Relaxed structures from a DFT study of amorphous Ru65Ti35; melt-quenched

They can include metastable forms, forms that only their symmetry keeps from distorting, and reference structures, such as a clean host or a free molecule. Many lattices were held, and may come from another functional. Learned potentials proposed many of the starting structures, and made any amorphous part.

A cell of the glass (91 Ru and 49 Ti atoms), relaxed in PBEsol with its volume free:
140
Lattice="12.6127 0 0 0 12.6127 0 0 0 12.6127" pbc="T T T"
Ru 11.492 1.294 0.13
Ru 1.054 5.848 0.107
Ti 10.009 10.698 0.099
Ti 1.229 10.792 0.308
Ti 7.03 1.562 0.75
Ti 5.382 11.24 0.654
Ru 3.077 4.101 0.764
Ru 9.51 8.24 0.806
Ru 1.419 8.314 0.807
Ti 3.946 1.53 0.856
Ru 11.631 3.978 0.922
Ru 5.214 8.125 0.855
Ru 1.329 0.607 0.966
Ru 9.419 2.752 1.357
Ru 7.553 6.618 1.404
Ru 9.52 0.216 1.482
Ru 11.872 11.725 1.645
Ru 5.379 5.388 1.716
Ru 3.106 6.534 1.668
Ti 11.771 6.586 1.821
Ru 7.561 11.377 1.814
Ru 11.795 9.146 1.895
Ru 3.26 11.76 1.881
Ti 1.16 2.707 1.984
Ti 3.321 9.27 2.07
Ru 5.459 2.848 2.306
Ru 9.64 5.367 2.421
Ti 7.393 8.973 2.484
Ru 5.535 0.188 2.735
Ru 11.437 1.421 2.75
Ru 1.079 5.168 2.663
Ru 9.713 10.416 2.82
Ti 7.517 4.228 2.909
Ru 1.209 10.309 3.102
Ti 3.332 4.143 3.175
Ru 5.379 10.112 3.207
Ti 7.654 1.352 3.343
Ru 3.28 1.536 3.434
Ti 5.207 7.36 3.383
Ti 1.152 7.72 3.409
Ti 11.541 3.929 3.529
Ti 9.701 7.852 3.457
Ti 1.15 0.204 3.575
Ru 9.585 0.127 4.13
Ru 9.337 2.915 4.179
Ru 7.474 6.525 4.24
Ru 5.42 4.559 4.383
Ti 11.586 11.46 4.381
Ru 1.103 2.721 4.454
Ru 3.11 6.306 4.477
Ru 11.582 6.331 4.501
Ti 3.756 11.619 4.487
Ru 3.297 8.855 4.562
Ru 11.744 8.946 4.584
Ti 6.96 11.457 4.586
Ti 5.285 1.62 4.926
Ti 9.415 5.187 5.237
Ru 11.566 1.458 5.276
Ti 1.062 5.12 5.266
Ru 9.442 10.34 5.356
Ti 1.343 10.136 5.623
Ti 7.327 8.689 5.72
Ti 3.488 3.743 5.82
Ti 7.158 3.651 5.812
Ru 2.718 0.847 5.901
Ru 7.796 0.795 5.937
Ru 1.108 7.602 5.948
Ru 9.525 7.658 5.887
Ru 5.241 9.991 5.883
Ti 5.243 6.502 6.051
Ru 11.61 3.955 6.154
Ru 0.544 0.015 6.361
Ti 9.642 2.374 6.764
Ru 11.734 10.412 6.834
Ru 5.296 12.529 6.775
Ru 1.402 3.089 7.028
Ru 7.572 6.199 6.995
Ti 3.499 8.509 7.034
Ru 2.837 5.975 7.146
Ru 9.985 12.285 7.11
Ru 11.595 7.837 7.188
Ru 7.551 11.044 7.157
Ru 2.885 11.119 7.406
Ru 4.181 2.182 7.455
Ru 5.399 4.605 7.545
Ru 10.175 5.783 7.685
Ru 11.893 1.613 7.817
Ru 6.701 2.06 7.829
Ru 9.512 9.558 7.805
Ti 0.328 5.523 7.971
Ru 5.971 8.163 8.005
Ru 8.261 4.024 8.167
Ti 1.075 8.688 8.336
Ti 5.184 10.581 8.403
Ti 2.027 1.112 8.623
Ru 0.144 11.802 8.74
Ru 11.004 3.795 8.846
Ru 2.945 4.091 8.8
Ti 8.368 7.646 8.934
Ru 9.331 1.585 9.132
Ti 4.322 6.459 9.128
Ti 7.077 0.115 9.275
Ru 4.402 0.416 9.298
Ru 11.6 9.657 9.332
Ru 6.776 5.666 9.532
Ru 3.464 8.915 9.525
Ru 0.78 3.115 9.647
Ru 11.222 7.096 9.638
Ru 7.539 10.078 9.564
Ti 9.768 11.536 9.632
Ti 5.221 3.331 9.783
Ru 1.617 6.638 9.801
Ti 2.344 11.166 9.942
Ru 9.259 5.335 10.078
Ti 11.556 1.194 10.185
Ru 7.576 3.014 10.488
Ru 5.762 8.24 10.65
Ti 12.176 5.139 10.785
Ru 9.597 9.074 10.811
Ru 5.313 10.948 10.791
Ru 1.204 9.152 10.889
Ru 1.128 0.651 11.049
Ru 3.279 2.305 10.992
Ti 2.832 4.806 11.104
Ru 11.948 11.289 11.33
Ru 5.77 0.979 11.388
Ru 10.32 3.288 11.371
Ti 9.024 1.112 11.563
Ru 8.034 6.954 11.582
Ru 3.225 7.315 11.732
Ru 7.767 11.69 11.775
Ru 3.394 12.451 11.822
Ti 5.572 5.996 11.857
Ti 11.79 8.157 11.982
Ti 0.849 2.977 12.057
Ru 3.53 9.76 12.165
Ru 10.399 5.983 12.345
Ti 7.304 9.302 12.278
Ru 5.474 3.508 12.365
Ti 8.085 4.378 12.601

A cell of the glass (91 Ru and 49 Ti atoms), relaxed in PBEsol with its volume free:
140
Lattice="12.631 0 0 0 12.631 0 0 0 12.631" pbc="T T T"
Ti 3.727 9.942 0.053
Ti 1.993 7.509 0.189
Ru 9.462 7.757 0.293
Ti 11.736 8.837 0.291
Ru 8.102 2.455 0.437
Ru 5.432 8.158 0.396
Ru 7.286 9.908 0.369
Ru 12.183 3.221 0.527
Ru 8.722 12.4 0.647
Ru 1.137 5.106 0.694
Ru 3.878 5.734 0.692
Ti 11.132 5.883 0.735
Ru 11.552 11.695 0.672
Ru 3.778 0.72 0.891
Ti 3.273 3.194 0.891
Ru 5.872 3.763 0.946
Ru 5.648 11.664 0.95
Ru 1.254 1.466 1.054
Ru 1.315 9.578 1.385
Ru 9.56 10.065 1.54
Ru 9.941 3.549 1.567
Ti 6.351 6.113 1.719
Ru 6.42 1.215 1.903
Ru 7.715 8.157 2.168
Ru 8.844 5.758 2.282
Ti 3.672 7.764 2.316
Ru 3.256 11.021 2.307
Ti 0.866 12.14 2.433
Ti 5.652 9.779 2.638
Ti 0.527 7.181 2.716
Ti 8.982 1.373 2.796
Ru 11.712 1.732 2.771
Ru 12.262 4.51 2.791
Ru 2.364 5.331 2.8
Ru 10.363 7.952 2.842
Ru 7.648 11.592 2.823
Ti 11.99 9.856 2.884
Ru 10.426 11.949 3.021
Ti 1.493 3.078 3.064
Ru 2.854 0.998 3.167
Ti 4.841 2.61 3.159
Ru 7.378 3.664 3.247
Ru 4.892 5.319 3.471
Ru 5.004 12.184 3.588
Ru 9.912 3.537 4.038
Ti 2.039 9.418 4.039
Ti 10.753 5.872 4.051
Ti 8.428 9.377 4.072
Ru 5.63 7.87 4.191
Ti 7.53 6.396 4.43
Ti 6.708 0.788 4.586
Ru 2.903 7.112 4.637
Ru 12.453 12.01 4.651
Ru 12.325 7.84 4.917
Ru 10.717 10.019 4.997
Ru 2.617 11.714 5.001
Ti 1.237 1.31 5.146
Ru 12.29 3.335 5.148
Ti 3.419 4.259 5.125
Ru 6.498 10.445 5.094
Ti 10.718 1.175 5.151
Ti 0.858 5.495 5.213
Ru 8.916 11.962 5.164
Ru 4.048 1.648 5.375
Ti 6.249 3.805 5.455
Ru 4.184 9.515 5.548
Ru 9.624 7.674 5.582
Ru 8.282 2.152 5.65
Ru 0.545 10.018 5.97
Ti 8.932 4.856 6.091
Ti 4.864 6.527 6.309
Ru 4.86 11.989 6.275
Ru 7.13 7.988 6.494
Ru 11.308 5.849 6.556
Ru 1.933 3.051 6.748
Ti 1.839 8.094 6.759
Ru 11.028 11.733 6.849
Ru 10.436 3.137 6.879
Ru 8.794 10.014 6.877
Ru 7.35 12.23 7.061
Ti 5.942 1.637 7.322
Ru 4.536 3.709 7.335
Ru 2.476 5.701 7.26
Ru 0.947 12.116 7.298
Ti 12.294 1.708 7.395
Ru 6.772 5.424 7.393
Ti 11.176 8.684 7.377
Ru 2.931 10.612 7.455
Ti 3.067 0.826 7.612
Ti 5.963 9.824 7.647
Ti 9.435 0.863 7.925
Ru 0.088 4.322 7.934
Ru 9.091 6.764 7.947
Ru 7.985 3.174 8.057
Ru 4.053 8.117 8.117
Ru 0.529 9.73 8.625
Ru 5.211 11.858 8.845
Ti 10.117 4.557 8.894
Ru 11.93 6.775 8.857
Ru 10.258 10.714 8.985
Ru 4.398 5.697 9.107
Ti 6.327 7.241 9.056
Ru 1.288 1.787 9.237
Ti 2.692 3.818 9.152
Ru 11.953 12.574 9.166
Ti 8.671 8.59 9.33
Ru 7.842 11.112 9.26
Ru 7.126 0.961 9.444
Ti 1.779 7.216 9.442
Ru 4.462 1.627 9.508
Ti 5.974 3.693 9.585
Ru 11.187 2.319 9.66
Ti 3.427 9.915 9.781
Ru 1.82 11.852 9.809
Ru 7.943 5.288 9.914
Ru 11.276 8.804 10.332
Ti 12.548 4.618 10.447
Ru 9.572 0.113 10.5
Ti 8.533 2.595 10.6
Ru 6.042 9.701 10.59
Ru 10.075 6.54 10.679
Ti 4.268 7.464 11.003
Ru 2.441 5.644 11.091
Ti 12.238 11.078 11.067
Ru 1.332 9.261 11.175
Ru 4.415 11.923 11.245
Ti 2.785 1.207 11.279
Ru 7.534 7.703 11.335
Ru 4.289 3.761 11.372
Ru 7.051 12.074 11.442
Ru 0.103 1.012 11.459
Ru 1.53 3.228 11.541
Ru 10.214 4.057 11.547
Ru 12.623 6.874 11.483
Ru 5.926 5.711 11.64
Ti 9.381 10.382 11.627
Ti 5.696 1.624 11.943
Ti 10.506 1.38 12.507
Ti 8.218 5.089 12.497
Ru 1.848 11.695 12.568

A cell of the glass (91 Ru and 49 Ti atoms), relaxed in PBEsol with its volume free:
140
Lattice="12.6162 0 0 0 12.6162 0 0 0 12.6162" pbc="T T T"
Ru 5.866 6.177 0.079
Ru 2.465 9.303 0.125
Ru 10.591 7.26 0.296
Ru 11.776 11.709 0.438
Ru 0.848 3.552 0.671
Ru 3.683 4.316 0.699
Ti 6.564 3.876 0.863
Ti 3.534 7.223 0.856
Ru 2.094 11.915 0.92
Ru 7.248 1.224 0.961
Ti 0.637 7.528 0.992
Ru 7.274 11.201 1.021
Ru 5.947 8.539 1.095
Ti 2.681 1.903 1.243
Ru 4.778 12.445 1.301
Ti 9.275 5.259 1.405
Ru 11.075 3.25 1.637
Ru 0.208 1.127 1.686
Ru 9.802 1.02 1.795
Ru 11.2 9.25 1.856
Ru 12.074 5.545 1.982
Ti 8.428 8.699 1.981
Ru 0.973 9.798 2.038
Ti 9.646 11.259 2.145
Ru 2.023 5.507 2.198
Ru 7.313 6.455 2.444
Ru 3.699 10.022 2.352
Ru 4.82 5.752 2.466
Ti 5.315 1.815 2.554
Ru 8.272 3.069 2.656
Ti 6.087 10.475 2.853
Ru 10.083 7.066 3.029
Ru 12.206 11.726 3.016
Ru 0.731 3.448 3.217
Ru 3.552 3.514 3.242
Ru 7.637 0.323 3.267
Ru 2.521 7.793 3.344
Ti 2.463 12.157 3.286
Ti 5.235 7.963 3.538
Ti 11.396 1.767 3.748
Ru 12.498 7.907 3.745
Ti 6.265 4.129 3.806
Ru 10.751 4.447 3.984
Ru 4.936 12.222 4.07
Ti 10.501 9.414 4.271
Ru 8.22 10.754 4.341
Ru 9.929 0.024 4.363
Ru 1.17 1.251 4.353
Ru 7.796 8.254 4.403
Ru 0.605 5.598 4.465
Ru 1.291 10.011 4.493
Ti 3.371 5.683 4.583
Ti 8.696 5.705 4.816
Ru 6.438 1.884 4.91
Ti 3.666 9.981 4.945
Ti 3.802 1.609 4.977
Ti 8.983 2.643 5.012
Ru 6.1 6.141 5.026
Ru 6.054 10.012 5.429
Ti 12.363 11.778 5.403
Ru 2.066 3.484 5.491
Ru 10.99 6.693 5.531
Ti 1.574 7.734 5.815
Ti 12.15 3.366 5.92
Ru 4.657 3.956 5.901
Ru 4.196 7.799 6.024
Ru 2.693 12.067 5.974
Ru 8.025 0.285 6.217
Ru 9.926 10.924 6.199
Ru 7.312 4.158 6.334
Ru 10.803 1.233 6.547
Ru 9.334 8.304 6.479
Ru 12.049 9.206 6.458
Ru 5.387 12.459 6.697
Ti 6.672 7.893 6.815
Ru 10.222 4.385 6.893
Ti 1.065 1.067 6.987
Ru 2.756 5.655 7.041
Ru 0.158 5.697 7.06
Ru 3.411 2.01 7.357
Ti 5.882 2.271 7.412
Ti 1.815 10.143 7.444
Ti 7.441 10.677 7.389
Ru 4.467 10.114 7.498
Ru 5.455 5.805 7.563
Ru 12.025 11.618 7.849
Ti 8.705 2.426 7.917
Ru 1.255 3.549 7.963
Ti 8.559 5.738 8.067
Ti 11.041 7.273 8.166
Ti 9.613 12.342 8.216
Ru 1.092 7.72 8.358
Ru 10.248 9.792 8.401
Ti 3.406 12.362 8.405
Ti 3.719 7.625 8.542
Ti 11.582 1.974 8.844
Ti 3.919 4.217 8.848
Ru 7.121 0.498 8.862
Ru 8.247 8.244 8.888
Ru 6.94 4.119 9.076
Ru 11.607 4.878 9.126
Ru 5.957 8.951 9.289
Ru 12.553 9.554 9.402
Ru 1.113 12.188 9.414
Ru 2.029 1.819 9.498
Ru 1.675 5.555 9.491
Ti 5.563 11.307 9.645
Ru 4.812 1.617 9.749
Ru 9.555 3.666 9.895
Ti 6.415 6.528 9.995
Ru 3.113 10.194 10.003
Ru 8.372 11.025 10.002
Ru 9.531 1.079 10.249
Ru 9.629 6.274 10.411
Ti 10.039 8.727 10.595
Ti 11.16 11.678 10.577
Ti 0.396 3.626 10.688
Ti 12.186 6.719 10.825
Ti 2.001 8.036 10.781
Ti 7.19 2.176 10.866
Ru 3.698 5.938 11.02
Ru 5.36 4.127 11.087
Ru 4.65 8.235 11.245
Ru 2.893 3.219 11.251
Ti 3.413 0.259 11.39
Ti 1.197 10.968 11.458
Ru 7.887 4.855 11.561
Ti 7.227 9.499 11.592
Ru 6.211 12.478 11.582
Ru 0.933 1.032 11.725
Ru 12.184 9.225 12.021
Ti 11.25 1.73 12.105
Ru 11.166 4.672 12.088
Ru 1.484 5.641 12.128
Ti 8.901 12.468 12.212
Ru 4.957 2.033 12.442
Ru 8.106 7.307 12.393
Ti 4.639 10.506 12.465
Ru 9.076 2.874 12.576
Ru 9.638 9.982 12.55
